First-principles data

With r2SCAN, we obtain for TcRu3 (P63/mmc) a bulk modulus K of 338 GPa.
Calculations on Cu2ZnSiSe2S2 (C2) with r2SCAN+rVV10 yield a bulk modulus K of 83 GPa.
Calculations on Cu3Au-type MnPt$_{3}$ with r2SCAN yield a bulk modulus K of 229 GPa.
Calculations on Sc$_{3}$Ni$_{2}$In$_{3}$ (P$\bar{6}$2m, no. 189) with r2SCAN yield a bulk modulus K of 93 GPa.
Calculations on MgPtF$_{6}$ (R$\bar{3}$, no. 148) with r2SCAN yield a bulk modulus K of 37 GPa.
With r2SCAN, we obtain for FeSb4 (C2/m) (no spin) a bulk modulus K of 78 GPa.
With r2SCAN, we obtain for HoTiSi (P4/nmm, no. 129) a bulk modulus K of 97 GPa.
Calculations on ζ-Ta4C3 (R-3m) with r2SCAN yield a bulk modulus K of 303 GPa.
With r2SCAN, we obtain for Ba$_{2}$NiO$_{4}$ (I4/mmm, no. 139) a bulk modulus K of 97 GPa.
Calculations on Th$_{6}$N$_{5}$ (C2/m, no. 12) with r2SCAN yield a bulk modulus K of 138 GPa.
With r2SCAN+rVV10, we obtain for Ti$_{5}$NbC$_{5}$ (Cm, no. 8) a bulk modulus K of 225 GPa.
Calculations on BiAl2Se4 (P4/nnc, tetragonal) with r2SCAN+rVV10 yield a bulk modulus K of 26 GPa.